Crystal, Symmetry, Method, Remark, Magnetic moment per atom [Bohr magnetons per atom]
bismuth orthoborate (BiBO3), No. 167, r²SCAN, -, 0.00
TcSi2, No. 180, r²SCAN, -, 0.00
MgTlAlGeAs4, No. 82, r2SCAN+rVV10, -, 0.00
Ba3La2Ge2Se4, No. 194, r2SCAN+rVV10, -, 0.00
BeMoOF4, No. 85, r2SCAN+U+rVV10, the magnetic order is undecided, 0.29
As3Se4, No. 12, r2SCAN+rVV10, -, 0.00
Fe2OF3, No. 38, r2SCAN+U, -, 0.17
cadmium tin phosphide (CdSnP2), No. 115, r2SCAN+rVV10, -, 0.00
NiPd3O8, No. 166, r2SCANh, -, 0.00
Tb2Al, P63/mmc, GGA-PBEsol, 4f moments left out, 0.00
Sb8O8BrCl3F4, No. 1, r2SCAN+rVV10, -, 0.00
Ge2Se3, No. 63, r2SCAN+rVV10, -, 0.00
AgCuZn2Au2Si2Te8, No. 81, r²SCAN, -, 0.00
Bi2SnS4, P63mc, r2SCAN+rVV10, -, 0.00
LuBeAsTe, No. 156, r²SCAN, -, 0.00
NaCl-type lutetium bismuthide, -, r2SCAN+rVV10, -, 0.00